Computed values

Q: What does r²SCAN give for FeCo5Pd2 (P3m1, no. 156)?
A: The lowest optical phonon at the zone centre (negative if imaginary) is -60.14 cm⁻¹.

Task: estimate the optB88-vdW result for In substituting for Mg in MgRhSb (F-43m, no. 216) (1 in 8) (remark: doubtful: it includes the strain energy of another functional's geometry).
Answer: substitution energy 0.20 eV

Q: What does r2SCAN+D3(BJ) give for Hf3Te2Se4 (Pm, no. 6)?
A: The mean distance from Se to its 3 nearest neighbours is 2.666 Å and the mean distance from Te to its 3 nearest neighbours is 2.871 Å.

Task: estimate the r²SCAN result for the (110) surface of Zr2MoAu (P4/mmm) (7.2 Å film).
Answer: density of states within about 0.2 eV of the Fermi level 0.963 states/eV per atom

Task: estimate the HSE result for a neutral Rh-on-Ga antisite in RhPdZnGa (P4mm, no. 99) (32-atom cell).
Answer: density of states within about 0.4 eV of the Fermi level 0.247 states/eV per atom

Task: estimate the r²SCAN result for ScAgGa (P31m, no. 157).
Answer: lattice constant a 7.441 Å and lattice constant c 3.439 Å

Task: estimate the GGA-PBEsol result for a neutral Nb vacancy in Nb3Zn (Pm-3n) (32-atom cell).
Answer: density of states within about 0.4 eV of the Fermi level 1.138 states/eV per atom

Task: estimate the GGA-PBEsol result for the K3Cl2I(11-20) surface (P-3m1, no. 164) (11.4 Å film).
Answer: surface energy 0.22 J/m²